W2MoS6 (space group No. 8); optB88-vdW (remark: doubtful: it includes the strain energy of another functional's geometry); formation enthalpy -1.05 eV per atom
ordered Ga0.75Al0.25P (space group No. 38); PET-OMAD-S (machine-learned potential); formation enthalpy -0.44 eV per atom
TiTaSi4 (space group No. 11); r2SCAN; formation enthalpy -0.40 eV per atom
KNaGe7 (space group No. 156); PET-OMAD-S (machine-learned potential); formation enthalpy 0.01 eV per atom
Mg6SiSnGe (space group No. 44); PBE (remark: doubtful: it includes the strain energy of another functional's geometry); formation enthalpy -0.19 eV per atom
ZrTi3SO7 (space group No. 8); SevenNet-0+D3(BJ) (machine-learned potential); formation enthalpy -2.83 eV per atom
Hf3GeO8 (space group No. 12); LDA; formation enthalpy -3.42 eV per atom
Al3PAs2 (space group No. 156); PBE+D3(BJ) (remark: doubtful: it includes the strain energy of another functional's geometry); formation enthalpy -0.46 eV per atom
MgZnSnO4 (space group No. 74); AM05; formation enthalpy -1.91 eV per atom
Ti5NbN6 (space group P-3m1); PBE; formation enthalpy -1.62 eV per atom
MoSeTe (space group No. 12); LDA; formation enthalpy -0.43 eV per atom
Mg2GeSiN4 (space group Pc); SevenNet-l3i5 (machine-learned potential); formation enthalpy -0.91 eV per atom
Ti3Co3Ge2Si (space group No. 174); PBEsol; formation enthalpy -0.73 eV per atom
CdZnO2 (space group Cmmm); SevenNet-l3i5 (machine-learned potential); formation enthalpy -1.19 eV per atom
CaMgGe4O10 (space group No. 1); PBEsol; formation enthalpy -2.11 eV per atom
ordered Cs2Sn0.5Ge0.5I0.5Cl5.5 (space group No. 8); r²SCAN+D3(BJ)-ATM; formation enthalpy -1.74 eV per atom
FeNiP4 (space group No. 10); PET-OMat-S (machine-learned potential); formation enthalpy -0.46 eV per atom
cubic scandium nitride; PET-MAD-S 1.6 (machine-learned potential); formation enthalpy -2.23 eV per atom; vs measured: formation enthalpy -284.5 kJ/mol (single crystal, 298 K)
Ni3Zn3Ge2 (space group No. 25); r2SCAN; formation enthalpy -0.04 eV per atom
ordered Mg1.5Cd0.5HF3 (space group No. 12); SevenNet-0 (machine-learned potential); formation enthalpy -2.34 eV per atom
BaAgCuO2 (space group No. 15); PBE; formation enthalpy -1.26 eV per atom
Ge2ScGaTe5 (space group No. 156); PBE (remark: doubtful: it includes the strain energy of another functional's geometry); formation enthalpy -0.40 eV per atom
LuAl2GaO6 (space group No. 8); PBE; formation enthalpy -2.84 eV per atom
SnCuPF (space group P4/mmm); PBEsol; formation enthalpy -0.66 eV per atom
Ga5N2P2As (space group No. 160); PET-OMAD-S (machine-learned potential); formation enthalpy -0.20 eV per atom
Ba2WTeO8 (space group No. 82); PBE; formation enthalpy -2.20 eV per atom
ordered W0.2Mo0.8 (space group No. 69); PET-OMAD-S (machine-learned potential); formation enthalpy 0.00 eV per atom
NbTe4 (niobium tetratelluride) (space group No. 124); PBE; formation enthalpy -0.38 eV per atom
Bi3Y2LuO9 (space group No. 157); SevenNet-0 (machine-learned potential); formation enthalpy -2.36 eV per atom
ordered Zr0.5Ti0.5N (space group No. 166); PBE; formation enthalpy -1.71 eV per atom
AuPb4 (space group No. 68); PET-MAD-S 1.6 (machine-learned potential); formation enthalpy -0.06 eV per atom
Mg5ZnO6 (space group No. 12); LDA (remark: doubtful: it includes the strain energy of another functional's geometry); formation enthalpy -2.63 eV per atom